Calculated properties

When Fe (100) on a LaP (100) substrate is calculated with r²SCAN+rVV10 (remark: this method failed a lab check: work of separation), the work of interfacial separation is 1.79 J m-2.

We ran r²SCAN with HSE06 band edges on crystalline HfWN2 on amorphous HfSiO4 with 4.5 O/nm² between them (remark: a learned potential made the glass; doubtful) and found that its ΦBp is 4.149 eV.

We ran r²SCAN with HSE06 band edges on the Ta/CdSe (0001) interface (remark: this method failed a lab check: a barrier's change between two contacts on one III–V crystal; this method failed a lab check: a barrier's change between two nitrides or other such compounds on Si or Ge) and found that its ΦBn is -0.46 eV and its ΦBp is 1.87 eV.

When an amorphous La₀.₈Si₀.₂O₀.₉₇N₀.₄₂/4H-SiC gate stack is calculated with r2SCAN (remark: a learned potential made the glass), the insulator density is 5.677 g/cm3 and the insulator's high-frequency relative permittivity ε∞ is 4.624.

When the Bi (0001)–corundum-structured Al₂O₃ (11−20) interface is calculated with r²SCAN+rVV10, the interlayer distance at the interface is 2.58 angstrom.

We ran r²SCAN with hybrid band edges on amorphous In0.8Nb0.2O1.7 on 4H-SiC (remark: a learned potential made the glass) and found that its valence-band edge of 4H-SiC above that of In₀.₈Nb₀.₂O₁.₇ is 2.227 eV.

When the Pb (111)–B-terminated ZrB₂ (0001) interface is calculated with r²SCAN+rVV10, the work of separation (WoS) is 2.28 J m-2, the W_adh (upper limit 2 × metal surface energy) is 0.93 J m-2, the equilibrium contact angle is 0 degrees and the interlayer distance at the interface is 2.35 angstrom.

We ran r²SCAN+rVV10 on monoclinic HfZrO₄ (10-2) on a Mo₂N (101) substrate, which rearranged (remark: this method missed its lab check) and found that its out-of-plane static dielectric constant of the film is 20.9.

When the TiPt₃/diamond (100) interface is calculated with r²SCAN with HSE06 band edges (remark: this method failed its lab check), the ΦBn is 4.18 eV and the ΦBp is 1.12 eV.

When the Ba₀.₅Sr₀.₅Hf₀.₂₅Sn₀.₇₅O₃/KTaO₃ heterojunction (substrate: KTaO₃(001)) is calculated with a dielectric-dependent hybrid + SOC (remark: this method failed a lab check: barrier for electrons), the conduction-band edge of KTaO₃ above that of Ba₀.₅Sr₀.₅Hf₀.₂₅Sn₀.₇₅O₃ is -1.199 eV.

We ran r²SCAN+rVV10 on Ti₂InN (0001) on an AgAlS₂ (110) substrate (remark: this method failed a lab check: work of separation) and found that its work of interfacial separation is 2.75 J m-2.

When MoS2 on Cu2WS4 is calculated with r²SCAN+rVV10 with HSE06 band edges (remark: this method failed a lab check: barrier for holes), the valence-band edge of Cu₂WS₄ above that of MoS₂ is -0.122 eV.

We ran r²SCAN+rVV10 on Pm-3m ScAl3(100) on P4/nmm PrSF(001) and found that its shortest interfacial contact distance is 2.51 angstrom and its interface dipole is -1.22 eV.

When crystalline MoRe on top of amorphous ZrO₂, interfacial oxygen 7 nm⁻² is calculated with r²SCAN with HSE06 band edges (remark: a learned potential made the glass; doubtful), the ΦBp is 3.356 eV.

When the Si₀.₉₃₇₅Ge₀.₀₃₁₂₅Sn₀.₀₃₁₂₅/Si₁₋ₓGeₓ (x = 0.25) heterojunction (substrate: Si₀.₇₅Ge₀.₂₅(110)) is calculated with HSE06 + SOC, the conduction-band edge of Si₀.₇₅Ge₀.₂₅ above that of Si₀.₉₃₇₅Ge₀.₀₃₁₂₅Sn₀.₀₃₁₂₅ is 0.083 eV, the valence-band edge of Si₀.₉₃₇₅Ge₀.₀₃₁₂₅Sn₀.₀₃₁₂₅ above that of Si₀.₇₅Ge₀.₂₅ is -0.073 eV, the computed band gap of Si₀.₉₃₇₅Ge₀.₀₃₁₂₅Sn₀.₀₃₁₂₅ is 1.025 eV and the computed band gap of Si₀.₇₅Ge₀.₂₅ is 1.035 eV.

We ran r²SCAN with HSE06 band edges on the Nb/AlAs (110) interface (remark: this method failed a lab check: a barrier's change between two contacts on one III–V crystal; this method failed a lab check: a barrier's change between two nitrides or other such compounds on Si or Ge) and found that its ΦBn is 0.58 eV and its ΦBp is 1.41 eV.